Computed values

crystal, case, theory, ⟨d(Si–O)⟩ over 4 O neighbors of the defect Si [Å], ⟨d(Al–O)⟩ over 4 O neighbors of the defect Al [Å]
α-quartz germanium oxide, "Al-on-Ge substitution neighboring a Si-on-Ge substitution (AlGe–SiGe), C1 geometry, q = -1", RPBE at r2SCAN's lattice, 1.643, 1.764